hexagonal ZrVB4 (space group P6/mmm, #191) was studied in r2SCAN, where its nearest neighbours (B–B) equals 1.78 Å, its nearest neighbours (V–B) equals 2.32 Å and its nearest neighbours (Zr–B) equals 2.53 Å. triclinic Na2InVCl6 (space group P1, #1) was studied in r2SCAN+U+rVV10, where its nearest neighbours (V–Cl) equals 2.39 Å, its nearest neighbours (Na–Cl) equals 2.72 Å and its nearest neighbours (In–Cl) equals 2.93 Å. trigonal Mn2Os(CN)6 (space group P-31m, #162) was studied in r2SCAN, where its nearest neighbours (C–N) equals 1.18 Å, its nearest neighbours (Os–C) equals 2.00 Å and its nearest neighbours (Mn–N) equals 2.24 Å. orthorhombic CsLiBaF4 (space group Cmcm, #63) was studied in r2SCAN, where its nearest neighbours (Li–F) equals 1.88 Å, its nearest neighbours (Ba–F) equals 2.66 Å and its nearest neighbours (Cs–F) equals 2.87 Å. Sc4MgPd3 (space group P4/mmm) was studied in r2SCAN, where its nearest neighbours (Sc–Pd) equals 2.86 Å and its nearest neighbours (Sc–Mg) equals 2.94 Å. monoclinic Ti3BiTe (space group P2_1/m, #11) was studied in r2SCAN, where its nearest neighbours (Ti–Te) equals 2.83 Å and its nearest neighbours (Ti–Bi) equals 2.87 Å. tetragonal Nb2CuSn (space group P4/mmm, #123) was studied in r2SCAN, where its nearest neighbours (Cu–Sn) equals 2.80 Å and its nearest neighbours (Nb–Nb) equals 2.80 Å. Within r2SCAN+rVV10, orthorhombic Bi3AsS6 (space group Cmc2_1, #36) is found to have a nearest neighbours (As–S) of 2.28 Å and a nearest neighbours (Bi–S) of 2.63 Å. monoclinic Sr8Ir2In (space group C2/m, #12) was studied in r2SCAN, where its nearest neighbours (Sr–Ir) equals 3.10 Å and its nearest neighbours (Sr–In) equals 3.49 Å. Within r2SCAN, rhombohedral LiSmS2 (space group R-3m, #166) is found to have a nearest neighbours (Li–S) of 2.77 Å and a nearest neighbours (Sm–S) of 2.79 Å. Within r2SCAN, monoclinic Ag2HfF7 (space group C2/c, #15) is found to have a nearest neighbours (Hf–F) of 2.04 Å and a nearest neighbours (Ag–F) of 2.16 Å. Rb2Cd3Cl8 (space group C2/m) was studied in r2SCAN+rVV10, where its nearest neighbours (Cd–Cl) equals 2.60 Å and its nearest neighbours (Rb–Cl) equals 3.18 Å. hexagonal Hf3Mo2Ga3 (space group P6_3/mcm, #193) was studied in r2SCAN, where its nearest neighbours (Mo–Mo) equals 2.64 Å and its nearest neighbours (Hf–Ga) equals 2.73 Å. monoclinic NaCuAsO4 (space group P2_1/c, #14) was studied in r2SCAN+U, where its nearest neighbours (As–O) equals 1.67 Å, its nearest neighbours (Cu–O) equals 1.91 Å and its nearest neighbours (Na–O) equals 2.31 Å. KBaCoH6 (space group F-43m) was studied in r2SCAN, where its nearest neighbours (Co–H) equals 1.55 Å, its nearest neighbours (Ba–H) equals 2.79 Å and its nearest neighbours (K–H) equals 2.79 Å. rhombohedral Ba3PaO6 (space group R-3, #148) was studied in r2SCAN, where its nearest neighbours (Pa–O) equals 2.15 Å and its nearest neighbours (Ba–O) equals 2.63 Å. Within r2SCAN, Th2N2Se (space group P63/mmc) is found to have a nearest neighbours (Th–N) of 2.38 Å and a nearest neighbours (Th–Se) of 3.18 Å. Within r2SCAN+rVV10, trigonal Am3N2 (space group P-3m1, #164) is found to have a nearest neighbours (Am–N) of 2.42 Å. tetragonal Zr12Zn3In (space group P4/mmm, #123) was studied in r2SCAN, where its nearest neighbours (Zr–Zn) equals 3.07 Å, its nearest neighbours (Zr–Zr) equals 3.07 Å and its nearest neighbours (Zr–In) equals 3.09 Å. monoclinic MoP3O9 (space group Cc, #9) was studied in r2SCAN+U, where its nearest neighbours (P–O) equals 1.48 Å and its nearest neighbours (Mo–O) equals 2.08 Å. Within r2SCAN, cubic BaMgB12 (space group Fm-3m, #225) is found to have a nearest neighbours (B–B) of 1.70 Å, a nearest neighbours (Ba–B) of 3.08 Å and a nearest neighbours (Mg–B) of 3.08 Å. Within r2SCAN+rVV10, triclinic C16H14N2O (space group P-1, #2) is found to have a nearest neighbours (H–N) of 1.02 Å, a nearest neighbours (C–H) of 1.08 Å, a nearest neighbours (C–O) of 1.22 Å, a nearest neighbours (C–N) of 1.37 Å and a nearest neighbours (C–C) of 1.38 Å. Within r2SCAN, tetragonal Ag4AuO4 (space group I4/m, #87) is found to have a nearest neighbours (Au–O) of 2.02 Å and a nearest neighbours (Ag–O) of 2.23 Å. Ba2ScCl7 (space group P21) was studied in r2SCAN+rVV10, where its nearest neighbours (Sc–Cl) equals 2.41 Å and its nearest neighbours (Ba–Cl) equals 2.97 Å.